{"compound": "Li4(BH4)Cl3", "space_group": "P63cm", "method": "r2SCAN", "net magnetization [μ_B/atom]": 0.00}
{"compound": "SrBeSi", "space_group": "No. 187", "method": "r2SCAN+rVV10", "net magnetization [μ_B/atom]": 0.00}
{"compound": "CsICl4", "space_group": "No. 15", "method": "r2SCAN+rVV10", "net magnetization [μ_B/atom]": 0.00}
{"compound": "CuNbS2", "space_group": "P63mc", "method": "r2SCAN", "net magnetization [μ_B/atom]": 0.00}